First-principles data

r²SCAN run on amorphous InGaZnO₄ quenched at 3 K/ps, O atom (bonded to 1 Ga and 3 Zn; 3.37 Å from the defect) at an O vacancy (charge 0; the missing O was bonded to 1 In, 1 Ga and 2 Zn; nearest metals Ga at 1.7 Å, Zn at 1.7 Å, In at 2.6 Å, Zn at 2.8 Å and Ga at 3.7 Å) (remark: not checked against measurements; a learned potential made the glass; with the core hole its sign may differ) finished: initial-state O 1s binding-energy shift (relative to its element's mean in the defect-free film) = 0.09 eV, initial-state O 1s binding-energy shift (relative to the same atom without the defect) = 0.08 eV